DFT results

With HSE06-D3(BJ)//r²SCAN+rVV10, we obtain for the etch step (*NH)2(*O)SiF + HF(g) + NH3(g) → (*NH)2SiF2 + *OH + NH3(g) (HF breaking the Si-O back bond, with NH3 as the proton's relay; NH in place of two of the site's O neighbours) on α-cristobalite SiO2(101) at a single-silanol coverage of 4.9 groups/nm² (in-plane cell area of 1.63 nm²) (remark: r2SCAN+rVV10 missed its lab check on barriers; a better way to the gas may need less; a higher saddle may lie on the way; a proton is already shared or passed in the adsorbed state; the products lie above the transition state; the saddle covers only a later part of the step) an overall barrier height (greatest energy of any state above any preceding one, desorption steps included) of 1.81 eV.

With r²SCAN+rVV10, we obtain for the etch step *TaF + *F → TaF2(g) (the Ta is an adatom, and takes F from the terrace) on Ta(110) at a terrace loading of 0.8 F/nm² (cell area 1.23 nm²) (remark: not checked against measurements; a higher saddle may lie on the way; the open-shell product is less sure) an overall barrier height with desorption, max(E_j − E_i) for state j after state i of 5.32 eV.

Calculations on the etch step *OH + *OH → *O + H2O(g) (H2O forming from OH and a neighbouring OH; once the site has reacted with 2 HF) on wurtzite-phase ZnO (10-10) surface without adsorbates (in-plane cell area of 1.34 nm²) with RPBE//r²SCAN+rVV10 (remark: not checked against measurements; a better way to the gas may need less; a higher saddle may lie on the way; includes a rearrangement after desorption; the initial surface may have a lower form) yield an overall barrier height (greatest energy of any state above any preceding one, desorption steps included) of 1.79 eV.

With r²SCAN+rVV10, we obtain for the ligand transfer Cl* + SiI(CH3)3 → I* + SiCl(CH3)3, which hands I to a top Ni atom (originally bonded to 5 Cl) on NiCl2(10-14) (cell area 1.44 nm²) (remark: this method missed its lab check on barriers; includes a rearrangement after desorption) an overall barrier height with desorption, max(E_j − E_i) for state j after state i of 1.07 eV.

With rev-vdW-DF2, we obtain for diffusion of subsurface N toward the Al-terminated Al3Ti(110) surface (N_sub → N_ads between lowest-energy sites, starting depth ≤ 2.15 Å, weakest-bound of 4 adatoms per cell (5.7 nm⁻²), the rest coadsorbed) (remark: not checked against measurements) an E_a (overall, without ZPE) of 0.29 eV, a ΔE_ZPE (transition state minus initial state) of -0.02 eV and a frequency prefactor evaluated at 300 °C of 6.6e+12 s⁻¹.

With BEEF-vdW on rescaled rev-vdW-DF2 geometries, we obtain for the inward F diffusion step at the Ti5Si3(0001) surface terminated by Si and Ti (weakest-bound atom of a 4.2 atoms/nm² F adlayer (2 per supercell), from its preferred adsorption site to its preferred subsurface site in the top 2.15 Å, others still adsorbed) (remark: not checked against measurements; the saddle leads to a state with another adatom moved) an E_a (overall, without ZPE) of 1.62 eV.

Calculations on the ligand transfer F* + SiCl(CH3)3 → Cl* + SiF(CH3)3, which hands Cl to a top Hf atom (originally bonded to 5 F and 1 O) on a-HfO2 with 6.7 F/nm² (cell area 1.19 nm²) with rev-vdW-DF2//r²SCAN+rVV10 (remark: r2SCAN+rVV10 missed its lab check on barriers; a more strongly bound state lies off this path; one patch of a glass that a learned potential made; the barrier may be largely the molecule's release from another site; the surface is metastable, as it has a lower form) yield an overall barrier height with desorption, max(E_j − E_i) for state j after state i of 0.98 eV.

Calculations on inward migration of atomic oxygen at the (111) surface of palladium (weakest-bound atom of a 10.1 atoms/nm² O adlayer (6 per supercell), from its preferred adsorption site to its preferred subsurface site in the top 2.15 Å, others still adsorbed) with rev-vdW-DF2 (remark: not checked against measurements; the highest saddle may be that of a move along the surface; the saddle leads to a state with another adatom moved) yield an E_a (overall, without ZPE) of 0.77 eV.

Calculations on the reaction Cl(g) + H* → HCl(g) (abstraction by a radical) at a surface Si atom on H-covered 3C-SiC(001)-2×1 (1.52 nm² cell) with HSE06-D3(BJ)//r²SCAN+rVV10 (remark: r2SCAN+rVV10 missed its lab check on barriers; no saddle was found; the barrier from the intact adsorbed state is unknown; the path is probably at a poor site) yield an overall kinetic barrier for reaction and desorption (largest cumulative climb between any state and a later one) of 0.29 eV.

Calculations on the etch step (*P)2(*PBr)GaBr → the surface without it + GaBr(g) (GaBr leaving; once the site has reacted with 1 Br2) on (110)-oriented GaP with a clean surface (cell area 1.25 nm²) with r²SCAN+rVV10 (remark: not checked against measurements; a spin crossing wasn't calculated; it's only for a move to another site; the saddle may be that of another motion) yield an overall barrier height with desorption, max(E_j − E_i) for state j after state i of 3.17 eV.

With rev-vdW-DF2//r²SCAN+rVV10, we obtain for the etch step (*C)3Si• + Br2(g) → (*C)3SiBr + Br(g) (the dangling bond taking Br from Br2) on (0001)-oriented 4H-SiC in which every outermost silicon atom carries one hydrogen atom (in-plane cell area of 0.98 nm²) (remark: r2SCAN+rVV10 missed its lab check on barriers; no saddle was found; on the hexagonally stacked one of this polytype's two terraces; semilocal DFT tends to lower or remove radicals' barriers) an overall barrier height (greatest energy of any state above any preceding one, desorption steps included) of 0.45 eV.

With r²SCAN+rVV10, we obtain for the ligand transfer F* + SiCl4 → Cl* + SiFCl3, which hands Cl to a top Al atom (originally bonded to 5 F; already with 1 Cl in place of as many F) on five-coordinate site of α-AlF3(01-12) (cell area 1.92 nm²) (remark: this method missed its lab check on barriers; a more strongly bound state lies off this path; other bonds change too; the barrier may be largely the molecule's release from another site; the ligand ends on another atom) an overall barrier height with desorption, max(E_j − E_i) for state j after state i of 0.50 eV.

With HSE06-D3(BJ)//r²SCAN+rVV10, we obtain for the etch step (*N)(*O)2Si(NH2) + HF(g) + HF(g) → (*N)(*O)SiF(NH2) + *OH + HF(g) (HF breaking the Si-O back bond, with a second HF as the proton's relay) on amorphous Si2N2O with 1.7 NH2, 3.4 OH and 3.4 NH per nm² (at the Si that starts bonded to O at 1.63, O at 1.64, N at 1.71 and N at 1.72 Å, whose 1.63 Å bond breaks, 1.18 nm² cell) (remark: r2SCAN+rVV10 missed its lab check on barriers; a better way to the gas may need less; a higher saddle may lie on the way; its edge-sharing tetrahedra may be unusually reactive; one patch of a glass that a learned potential made; one site of one small amorphous model; the surface is metastable, as it has a lower form) an overall barrier height (greatest energy of any state above any preceding one, desorption steps included) of 1.35 eV.

Calculations on inward migration of atomic hydrogen at the (10-10) surface of ruthenium (7 H adatoms per cell (10.1 per nm²), the least tightly bound one going from its lowest-energy absorbed state up to 2.15 Å deep to the lowest-energy one 2.15–4.3 Å deep, the rest staying on the surface) with RPBE on rescaled rev-vdW-DF2 geometries (remark: not checked against measurements; the saddle leads to a state with another adatom moved) yield an E_a (overall, without ZPE) of 0.63 eV.

With ωB97M-V//r²SCAN+rVV10, we obtain for the ligand transfer F* + TiCl4 → Cl* + TiFCl3, which hands Cl to a top Al atom (originally bonded to 3 O and 3 F; already with 1 Cl in place of as many F) on fluorinated α-Al2O3(0001), with 15.3 F per nm² (1.37 nm² cell) (remark: r2SCAN+rVV10 missed its lab check on barriers; a higher saddle may lie on the way; a surface atom is also pulled from its site; the product has a lower form) an overall barrier height with desorption, max(E_j − E_i) for state j after state i of 2.61 eV.

With RPBE//r²SCAN+rVV10, we obtain for the etch step (*Ge)GeF3 + Br(g) → *Ge• + GeBrF3(g) (Br• breaking the last Ge-Ge back bond; once the site has reacted with 2 F2) on Ge(100)-(2×1), with one F on each dimer atom (1.28 nm² cell) (remark: r2SCAN+rVV10 missed its lab check on barriers; a barrierless path may exist; any barrier to the etchant's arrival is left out; other bonds change too; semilocal DFT tends to lower or remove radicals' barriers; the saddle covers only a later part of the step) an overall barrier height with desorption, max(E_j − E_i) for state j after state i of 0.00 eV.

With r²SCAN+rVV10 on rescaled rev-vdW-DF2 geometries, we obtain for F migration toward the surface in the N-terminated ε-phase TaN(10-11) slab (adsorbed fluorine at 4.8 atoms per nm² (4 per cell), only the most loosely bound atom below the surface, moving from its most favorable site between 2.15 and 4.3 Å deep to the most favorable one at most 2.15 Å deep) (remark: not checked against measurements; the saddle leads to a state with a displaced host atom) an E_a (overall, without ZPE) of 1.39 eV.

Calculations on inward diffusion of P at the W(110) surface (1.8 P atoms/nm², from its most stable site on the surface to that 2.15 to 4.3 Å deep) with rev-vdW-DF2 (remark: not checked against measurements; the saddle leads to a state with a displaced host atom) yield an E_a (overall, without ZPE) of 8.49 eV and a ΔE_ZPE (transition state minus initial state) of 0.02 eV.

With rev-vdW-DF2, we obtain for inward migration of atomic nitrogen at the (100) surface of molybdenum (weakest-bound atom of a 5.0 atoms/nm² N adlayer (4 per supercell), from its preferred adsorption site to its preferred subsurface site in the top 2.15 Å, others still adsorbed) (remark: not checked against measurements) an E_a (overall, without ZPE) of 2.45 eV, a ΔE_ZPE (transition state minus initial state) of 0 eV and a frequency prefactor evaluated at 300 °C of 4.3e+12 s⁻¹.

Calculations on S in-diffusion at Si-terminated TaSi2(10-12) (S areal density 1.0 nm⁻², initial state: most stable surface site, final state: most stable subsurface site no deeper than 2.15 Å) with RPBE on rescaled rev-vdW-DF2 geometries (remark: not checked against measurements; a lower route may have been missed) yield an E_a (overall, without ZPE) of 6.00 eV.

With RPBE on rescaled rev-vdW-DF2 geometries, we obtain for outward B diffusion at RuAl(110) (Al/Ru termination) (1.3 B atoms/nm², from the lowest-energy site at a depth of 2.15–4.3 Å to the lowest-energy site within 2.15 Å below the surface) (remark: not checked against measurements) an E_a (overall, without ZPE) of 0.94 eV.

Calculations on the ligand transfer F* + SiCl(CH3)3 → Cl* + SiF(CH3)3, which hands Cl to a top Al atom (originally bonded to 4 F and 2 O) on amorphous AlOF (1.39 nm² cell) with r²SCAN+rVV10 (remark: this method missed its lab check on barriers; a more strongly bound state lies off this path; one site of one small amorphous model; the starting site has a lower form) yield an overall barrier height with desorption, max(E_j − E_i) for state j after state i of 1.29 eV.

Calculations on the etch step (*Si)(*SiH)2Si• + ClF3(g) → (*Si)(*SiH)2SiF + ClF2(g) (the dangling bond taking F from ClF3) on Si(110) surface with each topmost Si atom bonded to one H atom (in-plane cell area of 1.25 nm²) with HSE06-D3(BJ)//r²SCAN+rVV10 (remark: this method missed its lab check on barriers; a structure isn't fully relaxed; no saddle was found; other bonds change too; semilocal DFT tends to lower or remove radicals' barriers) yield an overall barrier height (greatest energy of any state above any preceding one, desorption steps included) of 2.67 eV.

Calculations on the ligand transfer F* + Hacac → acac* + HF, which hands acac to a top Sc atom (originally bonded to 6 F) on ScF3(100) at its sixfold site (1.62 nm² cell) with HSE06-D3(BJ)//r²SCAN+rVV10 (remark: r2SCAN+rVV10 missed its lab check on barriers; a higher saddle may lie on the way; a lower path may exist; a more strongly bound state lies off this path; the barrier may be largely the molecule's release from another site; the saddle covers only part of the step) yield an overall barrier height with desorption, max(E_j − E_i) for state j after state i of 0.89 eV.